With HSE, we obtain for BeZnSe2 in P-4m2, tetragonal (remark: doubtful: it includes the strain energy of another functional's geometry) an energy of mixing from ZnSe and BeSe in the F-43m structure of 32.29 meV/atom.